{"compound": "Cd adatom on a free-standing 1T-TiS2 monolayer with a nearest-neighbour S divacancy across the layer, one vacancy in the top and one in the bottom face", "method": "RPBE on r²SCAN+rVV10 geometries", "remark": "the same calculation in r2SCAN+rVV10 missed its lab check; the empty opening is metastable", "binding energy at the most stable site, relative to the free atom (positive = bound) [eV]": 0.23, "ETS (through-sheet penetration, free atom = 0) [eV]": 1.75, "ΔE_min (ref. adatom on pristine sheet) [eV]": -0.37, "relative energy of the pass-through transition state (zero: adatom on pristine sheet) [eV]": 1.62}
{"compound": "pristine InP(110) surface", "system": "reaction WF6 → WF5* + F* (dissociative adsorption), surface cell area 1.47 nm²", "method": "transition-state theory on RPBE//r²SCAN+rVV10", "remark": "r2SCAN+rVV10 missed its lab check on barriers", "log10 r (r in s⁻¹ per free site), from the gas phase at 1 Torr and 100 °C": -14.2, "log10 r (r in s⁻¹ per free site), from the gas phase at 1 Torr and 200 °C": -10.9, "log10 r (r in s⁻¹ per free site), from the gas phase at 1 Torr and 300 °C": -8.8, "log10 r (r in s⁻¹ per free site), from the gas phase at 1 Torr and 400 °C": -7.2}
{"compound": "substitutional Ni on the Al sublattice at the NiAl(110)/N-terminated wurtzite AlN(000-1) coincidence interface", "system": "most stable site, one antisite atom per 0.93 nm², matched at 8:11 surface cells, rotated by 12.4°, AlN strained by 3.7% and -2.7%", "method": "DFT (r2SCAN)", "remark": "an idealized interface, with no sites tried inside the AlN", "shortest Ni-Al bond length at the antisite atom [Å]": 2.30, "distance from the Ni antisite atom to the nearest other Ni atom [Å]": 2.35, "q_Bader(Ni antisite) [e]": -0.71, "Ni antisite Hirshfeld magnetic moment [μ_B]": 0.00, "Voronoi volume of the Ni antisite [Å3]": 12.6}
{"compound": "gaseous H2Se", "system": "name: hydrogen selenide", "method": "binary-encounter-Bethe (BEB) theory on G0W0 levels//ωB97X-D3(BJ)", "remark": "not checked against measurements", "total electron impact ionisation cross-section at 10 eV [Å²]": 0.0699, "total electron impact ionisation cross-section at 12 eV [Å²]": 0.503, "total electron impact ionisation cross-section at 15 eV [Å²]": 1.30, "total electron impact ionisation cross-section at 20 eV [Å²]": 2.70, "total electron impact ionisation cross-section at 30 eV [Å²]": 4.34, "total electron impact ionisation cross-section at 50 eV [Å²]": 5.30}
{"compound": "the reaction Mo(CH2CHCH2)Cp(CO)* → Mo(CH2CHCH2)(CO)* + (Cp)* on Mo(111)", "method": "harmonic transition-state theory on rev-vdW-DF2", "remark": "this method missed its lab check on barriers; an adsorbate's ring lies on the surface, and has nearly left its metal; DFT didn't follow the whole path", "log10 of the forward rate coefficient in s⁻¹ at 200 °C": 9.4, "log10 of the forward rate coefficient in s⁻¹ at 300 °C": 10.2, "log10 of the forward rate coefficient in s⁻¹ at 400 °C": 10.7}
{"compound": "4H-SiC", "space_group": "P63mc, hexagonal", "system": "Cl_C–N_C pair, 4H polytype, charge -1, spin 1/2, on the hexagonal site of C and the hexagonal site of C, about C1 symmetry, nucleus: N with 3 Si at 1.75 to 1.78 Å, part of the defect, 3.54 Å from the atom with the most spin", "method": "hybrid DFT (HSE06)", "¹⁴N principal hyperfine coupling constant (smallest in magnitude) [MHz]": 1.11, "¹⁴N A-tensor eigenvalue of intermediate magnitude [MHz]": 1.22, "¹⁴N HFC tensor principal value of greatest magnitude [MHz]": 1.41, "core-polarization correction to the ¹⁴N Fermi-contact hyperfine coupling [MHz]": -0.04}
{"compound": "alpha-Al2O3", "space_group": "R-3c, rhombohedral", "system": "point defect As_Al, spin state with total moment 0 μB for defect charge +2 and 1 μB for defect charge +1", "method": "HISS", "remark": "one charge is never the lowest (negative U); such barriers missed their lab check, and real ones can be far lower", "Marcus barrier for conduction-band electron capture by the +2 charge state [eV]": 0.64, "hole capture barrier Eb (classical, CCD, initial charge state q = +1) [eV]": 1.18, "Marcus-theory energy barrier to hole capture, initial charge +1 [eV]": 0.78}
{"compound": "bixbyite In2O3", "system": "point defect Ag_In, charge +1, spin 1/2, on the In site with 6 O at a mean 2.18 Å, about Ci symmetry, nucleus: O with 1 Ag at 2.04 Å and 3 In at 2.21 to 2.26 Å, 2.04 Å from the atom with the most spin, mean of 4 alike", "method": "hybrid DFT (HSE06)", "principal component of A(¹⁷O) with the smallest absolute value [MHz]": -2.65, "intermediate-magnitude principal value of the ¹⁷O hyperfine tensor [MHz]": -2.76, "largest-magnitude principal value of the ¹⁷O hyperfine tensor [MHz]": -22.6, "core-polarization contribution to the ¹⁷O isotropic hyperfine coupling constant [MHz]": 5.22}
{"compound": "nitrogen at the Σ5 (310)[001] symmetric tilt grain boundary in fcc gold", "system": "ground-state interstitial site, Γ = 1/0.54 atoms/nm²", "method": "DFT (r2SCAN)", "remark": "this method missed its lab check", "E_seg vs. interstitial solute in bulk Au (E_seg < 0: segregation favored) [eV]": -0.71}
{"compound": "diamond (C)", "system": "Be_C–N_C pair, charge 0, spin 1/2, about Cs symmetry, nucleus: C with 4 C at 1.53 to 1.56 Å, 2.42 Å from the atom with the most spin, mean of 2 alike", "method": "r²SCAN on HSE06 geometries", "remark": "in a test radical the isotropic part was over 25% off the all-electron value", "¹³C Fermi contact term a [MHz]": 20.5, "dipolar part of the ¹³C hyperfine interaction, (A∥ − A_iso)/2 [MHz]": 5.20}
{"compound": "AlN(0001) surface with three F atoms per four surface Al atoms", "system": "surface F atom (bonded to Al, and to Al of the adsorbate; 0.1 Å below the adsorbate-free surface's top heavy atom) beside intact adsorbed AlMe3, adsorbed at an areal density of 1.00/nm²", "method": "PBEsol ΔSCF on r²SCAN+rVV10 geometries", "remark": "its lab check passed, but had no case like this; the slab has an unscreened polarization field; the slab's own field lowers the top's lines by roughly 0.55 eV against the substrate's; a bond of the surface opens", "BE(F 1s) relative to E_vac of the surface prior to adsorption (single-line experimental calibration) [eV]": 693.20}
{"compound": "TaI5 adsorbed on H-precovered (13.8 nm⁻²) Si-terminated TaSi2(10-12)", "system": "1.53 nm² surface supercell", "method": "rev-vdW-DF2", "max. Ta-I bond length (adsorbate) [Å]": 2.73}
{"compound": "amorphous In-Ga oxide (In:Ga = 1:2)", "system": "O atom (neighbours Ga at 1.86 Å (which has 4 O), Ga at 1.89 Å (5 O), In at 2.10 Å (5 O); 2.72 Å from the defect) at an O vacancy (charge 0; the missing O was bonded to 2 Ga; nearest metals Ga at 1.6 Å, Ga at 1.7 Å, Ga at 2.6 Å, In at 3.3 Å and In at 3.5 Å)", "method": "r²SCAN ΔSCF", "remark": "not checked against measurements; a learned potential made the glass", "O 1s core-level binding energy shift relative to the O average in the defect-free film [eV]": 0.12}
{"compound": "ZnInGaO4", "space_group": "R3m, rhombohedral", "system": "point defect Cr_Zn, ordered model, q = +2, spin moment 2 μB, without phonon-carrier scattering, n_def = 1×10²⁰ cm⁻³", "method": "PBEsol (partly with r²SCAN force constants) + T-matrix and Boltzmann transport", "remark": "the same calculation in r2SCAN missed its lab check on dopants that give free carriers; leaves out scattering by the defect's spin or reorientation; the real, disordered material conducts heat much less well", "avg. phonon-defect scattering rate (ΔM only, f = 1.5 THz) [ns⁻¹]": 0.025}
{"compound": "HfZrO4", "space_group": "Pc, monoclinic", "system": "v_O–H_i pair, O site, 1 Hf + 2 Zr neighbours at a mean 2.11 Å, net moment 0 μB at charge +1 and 1 μB at charge 0", "method": "DFT (r2SCAN)", "remark": "one charge is never the lowest (negative U)", "mass-weighted displacement ΔQ between charge states +1 and 0 [amu^½ Å]": 2.12, "max. atomic displacement, +1/0 [Å]": 0.20}
{"compound": "bare θ-TaN(0001), ending in Ta", "system": "ordered monolayer of the carboxylic acid C19H38O2 (R-COOH → RCOO* + ½ H2, R = octadecyl), coverage 3.84 molecules nm⁻², 2 per surface cell", "method": "optB88-vdW on rev-vdW-DF2 geometries", "remark": "not checked against measurements; the uncoated surface has a lower, rebuilt form; a carboxylate has bent over, and binds through its carbon too; a packing with broken molecules is lower, so the layer may not last", "monolayer formation energy per molecule from the uncoated substrate and the vapor (negative values favorable) [eV]": -5.33}